Computed values

Calculations on Cs3La2PuSe6 in No. 12 with r2SCAN+rVV10 yield a magnetization of 0.14 T.